Simulation summary

Calculations on TaIr (P4/mmm, no. 123) with vdW-DF3-opt1 yield a bulk modulus of 294 GPa.
With MACE-MPA-0 (machine-learned potential), we obtain for SrAgO2 (P4/mmm, no. 123) a bulk modulus of 82 GPa.
Calculations on Ta2MoPd (P4/mmm, no. 123) with EAM (force field) yield a bulk modulus of 214 GPa.
Calculations on Cu3Sc2InO6 (C2/m, no. 12) with DFT-r2SCAN yield a bulk modulus of 145 GPa.
With DFT-HSE06, we obtain for TaNbAsP (Pmm2, no. 25) a bulk modulus of 202 GPa.
Calculations on CuZnI3Br (P1) with rVV10 yield a bulk modulus of 14 GPa.
Calculations on Ba2CuAgN (P4/mmm, no. 123) with DFT-PBEsol yield a bulk modulus of 54 GPa.
Calculations on ZrAgInAl (Pmmm, no. 47) with PET-MAD-S 1.6 (machine-learned potential) yield a bulk modulus of 91 GPa.
Calculations on K3RbI4 (Cmmm) with PET-MAD-S 1.6+D3(BJ) (machine-learned potential) yield a bulk modulus of 12 GPa.
Calculations on Sr2CrNbO6 (C2/m, no. 12) with PET-OMat-S+D3(BJ) (machine-learned potential) (remark: not the ground state) yield a bulk modulus of 164 GPa.
With MACE-MPA-0 (machine-learned potential), we obtain for NbNi2Ag (P4/mmm, no. 123) a bulk modulus of 133 GPa.
Calculations on Co3PdNi8 (C2/m, no. 12) with PET-OMat-S (machine-learned potential) yield a bulk modulus of 189 GPa.
Calculations on Ba2RuSnO6 (P4/mmm) with MACE-MPA-0 (machine-learned potential) yield a bulk modulus of 142 GPa.
With DFT-PBEsol, we obtain for Ir6Zn3Al2Ga (Immm, no. 71) a bulk modulus of 245 GPa.
With DFT-PBEsol, we obtain for CaAgGe (P63/mmc) a bulk modulus of 57 GPa.
Calculations on CsRb3TlBr5 (P1, no. 1) with DFT-HSE06 yield a bulk modulus of 12 GPa.